Computed values

Q: What does TM give for Ba2MgAgAl4 (C2/m)?
A: The DOS within ~0.2 eV of E_F is 0.690 states/eV per atom.